compound & symmetry & case & functional & remark & defect formation enthalpy ΔH$_f$ [eV] \\
\hline
Sc$_3$GaAl$_4$N$_8$ & Cm, monoclinic & neutral vacant N site (Va$_\text{N}$) (site 2 of 8), 32-atom host supercell, chemical potentials taken from the elemental phases & r²SCAN & - & 4.62 \\
SrMgAl$_3$ & I$\bar{4}$m2, tetragonal & neutral vacant Sr site (Va$_\text{Sr}$), 45-atom host supercell, chemical potentials taken from the elemental phases & HSE06 & doubtful: it includes the strain energy of another functional's geometry & 3.09 \\
KSrBrI$_2$ & Cmcm, orthorhombic & neutral K on the Sr site (K$_\text{Sr}$), 30-atom host supercell, chemical potentials taken from the elemental phases & r²SCAN+rVV10 & doubtful: it includes the strain energy of another functional's geometry & 3.59 \\
La$_3$Cu$_4$P$_4$ & Immm, orthorhombic & neutral interstitial C (C$_\text{i}$), 33-atom host supercell, chemical potentials taken from the elemental phases & r²SCAN+SOC & doubtful: it includes the strain energy of another functional's geometry & 2.25 \\
MgCd$_6$HgTe$_8$ & P1, triclinic & neutral Hg self-interstitial (Hg$_\text{i}$), 32-atom host supercell, chemical potentials taken from the elemental phases & HSE06 & doubtful: it includes the strain energy of another functional's geometry & 1.41 \\
In$_5$Ga$_3$Se$_4$S$_4$ & P3m1, trigonal & neutral vacant In site (Va$_\text{In}$) (site 1 of 5), 48-atom host supercell, chemical potentials taken from the elemental phases & LDA & doubtful: it includes the strain energy of another functional's geometry & 2.50 \\
NbWV$_2$S$_8$ & Pmm2, orthorhombic & neutral vacant S site (Va$_\text{S}$) (next to 1 V and 2 W), 24-atom host supercell, chemical potentials taken from the elemental phases & HSE06+D3(BJ) & doubtful: it includes the strain energy of another functional's geometry & 3.79 \\
Sr$_2$Ag$_2$ZrS$_5$ & C2/m, monoclinic & neutral vacant Sr site (Va$_\text{Sr}$), 30-atom host supercell, chemical potentials taken from the elemental phases & PBEsol & - & 5.57 \\